Calculated properties

At the PBEsol on r²SCAN geometries level, substitutional Si solute on the Ru site at a coherent (10-11) twin boundary in Ru (#194) (remark: not checked against measurements) shows an E_seg at the tighter in-plane site of the fault, negative for binding of -0.788 eV.
At the r²SCAN+rVV10 level, an unsupported w-ZnO(0001) film (P6_3mc, 6 cation layers) ((2×2) surface cell of 36 Å², F⁻ added to the positive face and H⁺ to the negative face, 2 of each) (remark: not checked against measurements) shows an average M–F_3c bond length on the positive polar face of 2.15 angstrom, a ⟨q_Bader⟩ of F_3c at the positive polar surface of -0.77 e, an average M–O_4c bond length on the positive polar face of 1.98 angstrom and a ⟨q_Bader⟩ of O_4c at the positive polar surface of -1.25 e.
According to r²SCAN+rVV10//rev-vdW-DF2, Ta(NH)F5_ads → Ta(HF)NF4_ads on TaN(10-11) (ε phase, N surface termination) (remark: the same calculation in rev-vdW-DF2 missed its lab check; a lower path, on which other bonds change too, may exist; the barrier may be far too high, as the path may not begin at the reactant's lowest pose; only an estimate, as no saddle converged) has an activation barrier relative to the adsorbed reactant of 2.38 eV.
At the r²SCAN+rVV10 level, EtSH adsorbed on TiN(111), with a full layer of O in the places of the next N (molecular adsorption, coverage 1.08 nm⁻²) (remark: an idealized termination) shows a surface preparation energy (distortion to the adsorption geometry) of 0.56 eV, an adsorbate contribution to the deformation energy of 0.03 eV, an adsorbate-surface interaction energy E_int at the adsorbed geometry of -1.05 eV and a change in nonlocal dispersion energy on adsorption of -0.30 eV.
At the DFT-PBEsol level, a Ge dopant on a Si site in CaF2-type CoSi2 (remark: not checked against measurements) shows a principal value of the isotropic elastic dipole tensor, P (positive = expansive) of 3.3 eV.
At the G0W0@r²SCAN + r²SCAN relaxation energies level, interstitial Ta in wurtzite AlN (P63mc) (remark: a lower state may be missing; spin-orbit coupling matters here, and is left out; less sure for a partly filled d or f shell; the host's gap may be too narrow; not converged with the cell's size; not checked against measurements) shows a donor level (+/0) above E_v of 4.57 eV and an acceptor level (0/−) above E_v of 5.25 eV.
According to DFT-HSE06, a Mg dopant on a Zr site in monoclinic ZrO2 (μ_i = μ_i(pure element) for every species) (remark: a hybrid suits this metal reservoir poorly; not checked against measurements) has a defect formation energy at mid-gap of 4.90 eV, a most stable charge state with the Fermi level at midgap of -2 e, a ΔE_f(q = 0) with the Fermi energy at the VBM of 7.41 eV and a ΔE_f(q = -2) with the Fermi energy at the VBM of 10.17 eV.
According to HISS, H in an interstitial position next to a F dopant on an O site in monoclinic HfO2 (3-fold Hf-coordinated O site, mean distance 2.08 Å, total magnetic moment 1 μB for q = -1 and 0 μB for q = -2, metastable configuration for q = -2) (remark: one charge is never the lowest (negative U); the host also self-traps holes; such values missed their lab check) has an emission linewidth at 0 K for hole capture by the -2 charge state of 0.50 eV.
At the RPBE on r²SCAN+rVV10 geometries level, Ca single atom on pristine 1T-phase HfS2 monolayer, free-standing (remark: not checked against measurements; may not be converged; assumes that the spin changes freely) shows an energy barrier for passing through the monolayer from the landing site of 4.88 eV.
According to r²SCAN+rVV10, anatase TiO2 with 1 Ba for Ti and 2 Ta for Ti in 16 formula units (lowest arrangement found, stress-free) (remark: this method missed its lab check; the rutile cell is partly reconstructed; the rutile cell can't hold a distortion that may lower it; these methods wrongly put other TiO2 phases below rutile) has an energy relative to rutile of -53.1 meV per formula unit.
At the DFT-r2SCAN level, rhombohedral (R3m) InGaZnO4 in which 6.25% of the In is replaced by Zr ([Zr] = 7.7×10²⁰ cm⁻³) (crystalline, Ga and Zn in distinct layers, ordered neutral dopants, lattice constants fixed at pristine r2SCAN values, SOC neglected) (remark: not checked against measurements) shows a cell volume times rms matrix element of the dopant potential between conduction states separated by 0.60 Å⁻¹ and lying 1.09 eV from the band edge of 38 eV Å³.
According to scalar-relativistic r²SCAN, the niobium–cadmium neutral-atom pair in isolation (μ < 0 if Cd is δ−, lowest-energy electronic solution found) has a dipole moment at R = 2.2 Å of -0.47 D, a dipole moment at R = 2.4 Å of 0.16 D, a dipole moment at R = 2.6 Å of 0.48 D and a dipole moment at R = 2.8 Å of -0.82 D.
According to r²SCAN+rVV10//rev-vdW-DF2, Ni(NO)/Ni(111) (remark: the same calculation in rev-vdW-DF2 missed its lab check; a ligand is bound by another atom than usual) has a formation energy w.r.t. Ni(s) + NH3(g) + H2O(g) + H2(g) of 3.00 eV.
According to rev-vdW-DF2, P2/Mo(321) (remark: some starts fell apart, so it may be short-lived) has a net Bader charge of the adsorbate of -1.07 e, an adsorbate-induced work function change, one adsorbate per 1.11 nm² of 0.28 eV and a harmonic ν_max of the adsorbate of 428 cm⁻¹.
According to r²SCAN+rVV10, rutile TiO2 with 1 Ti replaced by P and 1 O by N in a supercell of 8 formula units (lowest-energy config. found, stress = 0, SG P1, ideal rutile axes, a ≤ b) (remark: not checked against measurements) has a lattice constant a of 4.583 angstrom, a lattice constant b of 4.666 angstrom, a lattice parameter c of 2.931 angstrom, a formula-unit volume of 31.31 Å^3 and a largest deviation of α, β or γ from 90° of 1.9 °.
According to r²SCAN on HSE06 geometries, the C vacancy next to a P dopant on a C site in 4H-SiC (4H polytype, charge 0, spin 1/2, on the hexagonal site of C and the quasi-cubic site of C, about Cs symmetry, nucleus: C with 4 Si at 1.87 to 1.95 Å, 3.58 Å from the atom with the most spin, mean of 2 alike) (remark: this charge is never the stable one; in a test radical the isotropic part was over 25% off the all-electron value) has an isotropic ¹³C hyperfine coupling constant of 25.6 MHz and an anisotropic ¹³C HFC A_aniso (A∥ = A_iso + 2A_aniso) of 3.27 MHz.
According to LAK + Landauer transport, the Σ39 (111) twist grain boundary in fcc Rh (remark: the same calculation in r2SCAN missed its lab check) has a specific resistance of 0.289 fΩ m², an electron reflection coefficient R (mean) of 39.2 % and an area-normalized Landauer conductance of 1.357 ×10¹⁵ S/m².
According to harmonic transition-state theory on rev-vdW-DF2, loss of one I atom from adsorbed NiI2 to the surface, forming NiI* and I*, on Si-terminated NiSi2(111) (remark: this method missed its lab check on barriers) has a base-10 logarithm of the forward reaction rate constant in s⁻¹ at 200 °C of 10.2, a base-10 logarithm of the forward reaction rate constant in s⁻¹ at 300 °C of 10.6, a base-10 logarithm of the forward reaction rate constant in s⁻¹ at 400 °C of 10.9 and a log10 of the reverse rate constant in s⁻¹ at 300 °C, per site at unit coverages of 7.0.
At the PBE0-D3(BJ)//ωB97X-D3(BJ) level, the gas-phase DEA channel Pd(OAc)2 + e⁻ → Pd(OAc) + OAc⁻ (remark: not checked against measurements) shows a thermodynamic threshold energy at 0 K of 0.31 eV.
At the DFT (LDA) level, cerium-doped tetragonal-phase Hf0.5Zr0.5O2 (P42/nmc), doping level 6.25% of cation sites (ε_xx = ε_yy = +2% referred to the polar phase's (111) plane, this phase's own lowest-energy orientation, one SQS realization, Hf15Zr15Ce2O64) (remark: the same calculation in r2SCAN+rVV10 missed its lab check; the tetragonal cell is distorted, and is tetragonal only on average) shows a mean static dielectric constant at fixed strain of 30.2, a static permittivity normal to the film at fixed strain, with its fourfold axis at about 55° to the film's normal of 26.2, a lowest principal clamped static permittivity ε^S of 20.8, a middle principal static relative permittivity at fixed strain of 30.2 and an ε_max^S (static, largest principal value) of 39.6.
At the transition-state theory on r²SCAN+rVV10 level, the reaction CH3O3S* + H2O → MeSO3H + OH* at a full inhibitor layer of methanesulfonic acid (bound by MeSO3H → CH3SO3* + ½ H2; 5.4 per nm²) on bare Cu(111) (1.48 nm² cell, gas at 10 Pa) (remark: this method missed its lab check on layers' densities and losses; includes a rearrangement of the surface; other bonds change too; the loss may only thin the layer) shows a log10 of the site-normalized net reaction rate in s⁻¹ at 150 °C, with competing channels neglected of -3.8, a log10 of the site-normalized net reaction rate in s⁻¹ at 250 °C, with competing channels neglected of -2.0, a log10 of the site-normalized net reaction rate in s⁻¹ at 350 °C, with competing channels neglected of -1.0 and a log10 of the site-normalized net reaction rate in s⁻¹ at 450 °C, with competing channels neglected of -0.6.
According to r²SCAN+rVV10, the reaction Sc* + 3 F* + 3 CH4(g) → Sc vacancy + Sc(CH3)3(g) + 3 HF(g) at a top Sc atom (originally bonded to 6 F) on ScF3 (100) facet at its site of sixfold coordination (in-plane supercell area: 1.62 nm2) (remark: this method missed its lab check on which materials etch; includes a rearrangement of the surface; the vacancy's form may be peculiar to r2SCAN+rVV10) has an energy change of the overall reaction per etched atom of 12.72 eV.
At the r²SCAN+rVV10 level, polar orthorhombic (Pca21) HfO2 with Ni on 3.12% of the cation sites and compensating vacancies on 1.56% of the O sites (stress-free, one quasi-random Hf31NiO63 cell, single domain, axis 1 the long one and 3 along the polarization as counted from fluorite) (remark: not checked against measurements) shows a piezoelectric charge coefficient (d33) of -1.8 pm/V, a piezoelectric charge coefficient (d31) of -2.4 pm/V, a piezoelectric charge coefficient (d32) of -1.9 pm/V, a piezoelectric charge coefficient (d15) of -2.5 pm/V, a piezoelectric charge coefficient (d24) of 6.4 pm/V and an effective d33,f of a film clamped by its substrate, along c of -3.18 pm/V.
According to transition-state theory on r²SCAN+rVV10, the reaction [C6H7N]* + MoO2Cl2 → [C6H7N]·MoO2Cl2 at a full inhibitor layer of aniline (bound by aniline → aniline*; 0.9 per nm²) on a-Al2O3 with 7.2 F/nm² (supercell area 1.11 nm², p_gas = 10 Pa) (remark: not checked against measurements; one patch of a glass that a learned potential made; the slab has a lower form; with estimated vibrations) has an Arrhenius activation energy at 400 °C, relative to the adsorbed state of 1.51 eV, a log10 of the pre-exponential factor for the reaction from the adsorbed state in s⁻¹ at 400 °C of 13.2, a log10 of the rate constant from the adsorbed state in s⁻¹ at 400 °C of 1.9, a log10 of the reverse rate constant in s⁻¹ at 400 °C of 12.7, an Arrhenius-form activation energy for release of the gaseous product from the surface at 400 °C of 0.92 eV and a log₁₀ of the Arrhenius prefactor for desorption of the gaseous reaction product, in s⁻¹, at 400 °C of 18.3.
According to PBE0-D3(BJ)//ωB97X-D3(BJ), CH4 oxidative addition at the (acac)Rh fragment to form (acac)RhH(CH3) in the gas phase (acac: acetylacetonate) (remark: the same calculation in ωB97M-V missed its lab check on activation energies; a ground state's spin is unsure) has a H(TS) − H(separated reactants) at 298 K on the singlet (S = 0) surface of -25.6 kJ/mol.
At the r²SCAN with HSE06 band edges level, Sb on Si's site in beta-Si3N4 (P63/m) (remark: the host's gap may be too narrow; this method missed its lab check) shows a transition level (+/−) above E_v of 2.87 eV and a transition level (+/−) below E_c of 2.89 eV.
According to RPBE-D3//r²SCAN+rVV10, Ta(NMe2)5 adsorbed on bare β-Ga2O3(010) (coverage 0.73 per nm², intact) (remark: not checked against measurements; partly dissociated, with a bond stretched by over 18%; the surface is metastable, as it has a lower form; at best metastable, as a reacted form is lower in r2SCAN+rVV10) has an adsorption energy E_ads (negative = exothermic) of -2.51 eV.
According to PBEsol on HSE06 geometries, an O vacancy with added H (charge +3; 1.9 Å into the amorphous Al2O3 from the interface; nearest its centre are H at 0.0 Å, O at 1.0 Å and O at 1.9 Å) in a stack of a-Al2O3-coated a-SiO2 (remark: atoms' shifts narrowly missed their lab check; one small model of the interface; includes a wider rearrangement of the stack; atoms move off their sites; the passivant doesn't stay bonded at the defect) has a defect-induced O 1s core-level binding-energy shift without final-state effects, for an individual atom 1.0 Å from the defect centre of 2.39 eV, a defect-induced O 1s core-level binding-energy shift without final-state effects, for an individual atom 1.9 Å from the defect centre of 1.20 eV, a defect-induced Si 2p core-level binding-energy shift without final-state effects, for an individual atom 2.3 Å from the defect centre of 2.20 eV, an initial-state contribution to the defect-induced Al 2p binding-energy shift ΔE_B of an individual atom 2.6 Å from the defect center (algebraically lower of 2 distinct shifts at that distance) of 0.77 eV, a defect-induced Al 2p BE shift without final-state effects (one atom 2.6 Å from the defect center, higher signed value of the 2 site types there) of 0.87 eV and a defect-induced O 1s core-level binding-energy shift without final-state effects, for an individual atom 2.7 Å from the defect centre of 0.20 eV.
According to transition-state theory on HSE06-D3(BJ)//r²SCAN+rVV10, the etch step (*Si)2(*SiH)CH + HCl(g) → (*Si)(*SiH)CH2 + *SiCl (HCl breaking the C-Si back bond; C in place of the reacting Si atom) on Si(100)-(2×1):H with one H per dimer atom (lateral cell size: 1.18 nm²) (remark: r2SCAN+rVV10 missed its lab check on barriers) has a log₁₀ of the barrier-crossing rate (s⁻¹ per free site) from the gas phase at 25 °C and 1 Torr of -15.0, a log₁₀ of the barrier-crossing rate (s⁻¹ per free site) from the gas phase at 250 °C and 1 Torr of -7.3, a log₁₀ of the barrier-crossing rate (s⁻¹ per free site) from the gas phase at 600 °C and 1 Torr of -3.1, a log₁₀ of the surface reaction rate constant k (s⁻¹) from the adsorbed state at 25 °C of -9.8, a log₁₀ of the surface reaction rate constant k (s⁻¹) from the adsorbed state at 250 °C of -0.4 and a log₁₀ of the surface reaction rate constant k (s⁻¹) from the adsorbed state at 600 °C of 4.5.
According to transition-state theory on r²SCAN+rVV10, the reaction H* + H* → H2(g) (recombinative desorption) at two bonded surface atoms (Ga-H and N-H) on otherwise clean GaN(10-10), with one Al atom in the nearest like top site that isn't bonded to the site (1.32 nm² cell) (remark: this method missed its lab check on barriers) has a log10(k/s⁻¹) at 700 °C of 1.2, a log10(k/s⁻¹) at 900 °C of 3.3 and a log10(k/s⁻¹) at 1100 °C of 4.8.
According to DFT-r2SCAN, an unsupported Ø 0.44 nm nanowire with [110] axial orientation, made of RhSi (#198) (8 atoms per unit cell, composition Rh4Si4) (remark: partly reconstructed from the ideal cut) has a mean bond-length relaxation (d_relaxed − d_ideal)/d_ideal from the ideal cut of 0.6 % and a largest center-to-center distance between atoms across the nanowire of 3.6 angstrom.
At the DFT-r2SCAN level, interstitial hydrogen near the interface between amorphous Al2O3 and the underlying amorphous InGaZnO4 (within amorphous InGaZnO4, 1.7 Å off interface 1, attached to 1 O in charge state q = +1, to 2 In in charge state q = -1) (remark: one site in one model; one charge is only metastable; the glass itself may hold the carrier; its depth differs with its charge; the same calculation in HSE06 missed its lab check) shows a (+1/-1) charge transition level above the VBM of amorphous InGaZnO4 of 2.18 eV.